ordered Ga0.125Al0.875N (Cm, #8), Ar_i, ordered alloy; r2SCAN meta-GGA (remark: this charge state isn't settled); distance from the Ar atom to its nearest neighbour, Al (charge -2): 2.09 Å